Experiment gives BiVO4 (C2/c) a bulk modulus of 150 GPa. At the r²SCAN level, BiVO4 (Pbcn) shows a K_0 of 89 GPa.
According to r²SCAN, Gd2B4O9 (P-1) has a K_0 of 159 GPa.